β-MoB, r2SCAN structure, axes c < a < b by r²SCAN with spin–orbit coupling → Sharvin conductance per unit area through the (001) plane 1.23 ×10¹⁵ S/m², Sharvin conductance per unit area through the (100) plane 0.896 ×10¹⁵ S/m², Sharvin conductance per unit area through the (010) plane 0.969 ×10¹⁵ S/m², Sharvin conductance per unit area through the (110) plane 0.916 ×10¹⁵ S/m², Sharvin conductance per unit area through the (101) plane 1.04 ×10¹⁵ S/m², Sharvin conductance per unit area through the (011) plane 1.19 ×10¹⁵ S/m²
AuCu3-type LaSn3 by r²SCAN (VASP) (remark: not checked against measurements; the lattice has imaginary phonons at 295 K in one or more functionals) → Sharvin conductance per unit area through the (001) plane 0.834 ×10¹⁵ S/m², Sharvin conductance per unit area through the (110) plane 0.755 ×10¹⁵ S/m², Sharvin conductance per unit area through the (111) plane 0.704 ×10¹⁵ S/m², orientation-averaged ballistic conductance per unit area 0.823 ×10¹⁵ S/m²
rutile IrO2 by r²SCAN (remark: not checked against measurements) → Sharvin conductance per unit area through the (001) plane 0.523 ×10¹⁵ S/m², Sharvin conductance per unit area through the (100) plane 0.687 ×10¹⁵ S/m², Sharvin conductance per unit area through the (110) plane 0.650 ×10¹⁵ S/m², Sharvin conductance per unit area through the (101) plane 0.579 ×10¹⁵ S/m², Sharvin conductance per unit area through the (111) plane 0.609 ×10¹⁵ S/m², orientation-averaged ballistic conductance per unit area 0.628 ×10¹⁵ S/m²
Y3Cu4Si4 (space group Immm), r2SCAN structure, axes a < b < c by LAK → Sharvin conductance per unit area through the (001) plane 0.179 ×10¹⁵ S/m², Sharvin conductance per unit area through the (100) plane 0.296 ×10¹⁵ S/m², Sharvin conductance per unit area through the (010) plane 0.227 ×10¹⁵ S/m², Sharvin conductance per unit area through the (110) plane 0.297 ×10¹⁵ S/m², Sharvin conductance per unit area through the (101) plane 0.290 ×10¹⁵ S/m², Sharvin conductance per unit area through the (011) plane 0.229 ×10¹⁵ S/m²
Ni2NbSn (space group Fm-3m), r2SCAN structure by r²SCAN with spin–orbit coupling (remark: the lattice has imaginary phonons at 295 K in one or more functionals) → Sharvin conductance per unit area through the (001) plane 0.615 ×10¹⁵ S/m², Sharvin conductance per unit area through the (110) plane 0.624 ×10¹⁵ S/m², Sharvin conductance per unit area through the (111) plane 0.653 ×10¹⁵ S/m²
Y4C5 (space group Pbam), r2SCAN structure, axes c < a < b by HSE → Sharvin conductance per unit area through the (111) plane 0.391 ×10¹⁵ S/m²
TaB (space group Cmcm), r2SCAN structure, axes c < a < b by r²SCAN → Sharvin conductance per unit area through the (111) plane 0.496 ×10¹⁵ S/m²
BaAu2Sn2 (space group P4/nmm), r2SCAN structure by HSE → Sharvin conductance per unit area through the (001) plane 0.291 ×10¹⁵ S/m², Sharvin conductance per unit area through the (100) plane 0.538 ×10¹⁵ S/m², Sharvin conductance per unit area through the (110) plane 0.522 ×10¹⁵ S/m², Sharvin conductance per unit area through the (101) plane 0.519 ×10¹⁵ S/m², Sharvin conductance per unit area through the (111) plane 0.511 ×10¹⁵ S/m²
fluorite-type ZrH2, r2SCAN structure by HSE (remark: the lattice has imaginary phonons at 295 K in one or more functionals) → Sharvin conductance per unit area through the (001) plane 0.543 ×10¹⁵ S/m², Sharvin conductance per unit area through the (110) plane 0.557 ×10¹⁵ S/m², Sharvin conductance per unit area through the (111) plane 0.565 ×10¹⁵ S/m²
HfOsSi (space group P-62m), r2SCAN structure by r²SCAN → Sharvin conductance per unit area through the (0001) plane 0.811 ×10¹⁵ S/m², Sharvin conductance per unit area through the (10-10) plane 0.264 ×10¹⁵ S/m², Sharvin conductance per unit area through the (11-20) plane 0.262 ×10¹⁵ S/m², Sharvin conductance per unit area through the (10-11) plane 0.709 ×10¹⁵ S/m²
Ca3Al2Ge2 (space group Immm), r2SCAN structure, axes a < b < c by GGA-PBEsol → Sharvin conductance per unit area through the (111) plane 0.254 ×10¹⁵ S/m²
SrNbO3 (space group Pnma), r2SCAN structure, axes a < c < b by LAK → Sharvin conductance per unit area through the (111) plane 0.500 ×10¹⁵ S/m²